Simulation summary

At the r2SCAN+D3(BJ)-ATM level, VAgAl2 in P4/mmm (remark: doubtful) shows an avg. Fermi velocity v_F of 4.115 10⁵ m/s. At the r²SCAN level, LaNi2Si in R-3m shows an avg. Fermi velocity v_F of 4.590 10⁵ m/s, an isotropically averaged Drude plasma energy of 4.936 eV, a basal-plane Drude plasma energy ħω_p of 5.614 eV, a Drude plasma energy ħω_p along the c axis of 3.172 eV, a product of resistivity and electron mean free path, averaged over directions of 11.94 10⁻¹⁶ Ω m² and an in-plane ρλ product of 9.364 10⁻¹⁶ Ω m². At the vdW-DF3-opt2 level, Pd2AgSn in P4/mmm (with the lattice vectors of Au2AgSn) (remark: doubtful) shows an avg. Fermi velocity v_F of 6.878 10⁵ m/s. At the HSE06 level, ScZrRuAu in P4mm (remark: doubtful) shows an avg. Fermi velocity v_F of 5.356 10⁵ m/s.